DFT results

crystal  case  method  remark  reaction energy of the ligand's uptake [eV]
Cl-covered GaN(0001) having three Cl atoms for each four uppermost Ga  reaction GaI* + Cl* + HI(g) → GaI2* + HCl(g) at a top Ga atom (originally bonded to 3 N and 2 Cl), surface area of 1.05 nm² per cell  r2SCAN+rVV10  not checked against measurements; a state may be metastable; the polar slab has an unscreened field  3.17
surface-fluorinated α-Al2O3(0001), 10.2 F nm⁻²  reaction Al(NMe2)* + F* + HNMe2(g) → Al(NMe2)2* + HF(g) at a top Al atom (originally bonded to 3 F and 3 O), on a reconstructed surface, cell area 1.37 nm²  r2SCAN+rVV10  not checked against measurements; the surface has many rebuilt forms, and lower ones may exist  0.25